First-principles data

[r2SCAN+rVV10] Gd/Nb co-doped tetragonal ZrO2 (P42/nmc) with 3.12% Gd and 3.12% Nb on the cation sites, fully relaxed, single Zr30GdNbO64 SQS: volume per cation site = 33.75 Å^3
[r2SCAN+rVV10] bare TiN(100), O atom (bonded to C; O-C 1.15 Å) of intact adsorbed W(CO)6, coverage 0.86 per nm²: height above the topmost non-hydrogen atom of the adsorbate-free surface = 6.3 Å
[HSE06 on r2SCAN geometries] amorphous In-Ga mixed oxide with a molar In-to-Ga ratio of 3:1, O atom (bonded to 1 In and 2 Ga; 2.74 Å from the defect) at interstitial H (charge -1; as a hydroxyl; nearest metals In at 2.6 Å, Ga at 2.8 Å, Ga at 2.8 Å, In at 2.9 Å and Ga at 3.0 Å) (remark: such values missed their lab check; a learned potential made the glass; it may ionize in a larger cell; metals trap two of the electrons, and in HSE06 such forms are almost never as stable as charge +1): ¹⁷O quadrupolar coupling constant C_Q = -3.97 MHz
[transition-state theory on RPBE with PBEsol's prefactor] Cu monomer on Ru(0001) with a quarter of the first-layer atoms replaced by Si (remark: not checked against measurements; the added element's arrangement is assumed): adatom hop rate per path along the easy diffusion direction at 25 °C = 5.4e+09 s⁻¹, adatom hop rate per path along the easy diffusion direction at 100 °C = 1.8e+10 s⁻¹, adatom hop rate per path along the easy diffusion direction at 250 °C = 7e+10 s⁻¹
[r2SCAN+rVV10] I-covered NiAl(110) at a coverage of 13.0 I atoms/nm², starting from the clean surface, removal of one surface atom as AlI3(g), 0.92 nm² surface cell (remark: not checked against measurements; a rebuilt layer, which a real surface needn't reach; an upper bound): E_rem, lowest value among the sites found, any ligands sourced from the surface = 0.02 eV
[DFT-r2SCAN] Si (space group Fd-3m), ordered alloy with C on 1 of 16 Si sites, neutral Si15C cell of symmetry F-43m: average lattice constant a (per host unit cell) = 5.312 Å, ΔV per C atom vs. the undoped host = -22.2 Å^3
[rev-vdW-DF2] PtSi (space group Pnma), (201) surface, outer planes as cut: Pt/Si/Pt/Pt at depths of 0.0/0.2/0.3/1.3 Å, axes: 5.7 × 3.6 × 6.0 Å (remark: not checked against measurements): WF = 5.31 eV; vs experimental value: PtSi (Pnma): work function = 5.4 eV (approximate mid-value of reported values)
[r2SCAN with HSE06 band edges] diamond-cubic Ge (space group Fd-3m), F on Ge's site (remark: an unsure finite-size correction; not converged with the cell's size; spin-orbit coupling matters here, and is left out; a charge may not be stable; this method missed its lab check): trap level Et − Ev (-/3-) = 0.60 eV, trap depth Ec − Et (-/3-) = 0.16 eV
[r2SCAN molecular dynamics] clean W(100) surface, one impact of a neutral 15 eV He atom, normal impact, in-plane distance from the aim point 1.87 Å for outermost-layer W and 0.60 Å for W at depth 1.5 Å, sample at 0 K, depths referenced to the topmost host atom, negative outward (remark: one trajectory, not a mean): Ek(slab) after 15.4 fs = 0.18 eV, Ek(slab) after 18 fs = 0.57 eV, Ek(slab) after 24.5 fs = 0.79 eV, Ek(slab) after 30.6 fs = 0.86 eV, Ek(slab) after 38.5 fs = 0.70 eV, Ek(slab) after 43.5 fs = 0.56 eV
[rev-vdW-DF2] Ir(cyclo[CCH2CH2CHCHCH2CH2CH])(MeCp) adsorbed on Ir(111) (remark: this method missed its lab check): E_form (ref. Ir(s), CH4(g), H2(g)) = 11.35 eV
[r2SCAN+rVV10//rev-vdW-DF2] the reaction SiI3* → SiI2* + I* on Si-terminated tetragonal MoSi2(112) (remark: the same calculation in rev-vdW-DF2 missed its lab check): ETS − EIS, with the adsorbed reactant as initial state = 0.47 eV
[DFT-HSE06] quartz (SiO2) (space group P3221), B–H complex (B_Si–H_i), charge -1, spin 1/2, about C1 symmetry, nucleus: Si with 4 O at 1.58 to 1.63 Å, 2.37 Å from the atom with the most spin (remark: this charge is never the stable one): spin density integrated over the atom's Voronoi cell = -0.001 electrons, integrated s spin density inside the atomic PAW sphere = -0.001 electrons, p contribution to the site's PAW-sphere spin magnetisation = -0.002 electrons
[r2SCAN-D4//ωB97X-D3(BJ)] BCl3 + Al(C2H5)3 → BCl2CH2CH3 + Al(C2H5)2Cl (gas-phase ligand exchange) (remark: not checked against measurements): heat of reaction ΔH at 298 K = -126.2 kJ/mol
[HSE06 on r2SCAN+rVV10 geometries] indium-doped wurtzite AlN (33.3% of cation sites), (0001) thin film, in-plane biaxial strain -2%, one Al32In16N48 quasirandom supercell, homogeneous ferroelectric switching along the path through the planar h-BN-like configuration: theoretical energy band gap (at the transition state) = 2.85 eV
[HISS] oxygen vacancy near the a-Al2O3/a-InGaZnO4 interface, site in the amorphous Al2O3 film, 5.1 Å off interface 1, CN = 4 (Al) (remark: one site in one model; one charge is only metastable; the same calculation in HSE06 missed its lab check): +1/0 trap level above the valence band edge of amorphous InGaZnO4 = 4.06 eV
[r2SCAN+rVV10] amorphous Si3N4 surface with 4.3 NH2 nm⁻² and 4.3 NH nm⁻², reaction [C6H5S]* + MoO2Cl2 → Cl* + [C6H5S]MoO2Cl at a full inhibitor layer of benzenethiol (bound by PhSH + NH2* → C6H5S* + NH3; 3.4 per nm²), less one molecule per cell,, 1.16 nm² supercell (remark: one patch of a glass that a learned potential made; the slab has a lower form): length of the reacting Mo–S bond in the transition-state structure = 2.57 Å, length of the reacting Cl–Si bond in the transition-state structure = 2.81 Å, length of the reacting Mo–Cl bond in the transition-state structure = 2.72 Å, length of the reacting S–Si bond in the transition-state structure = 2.76 Å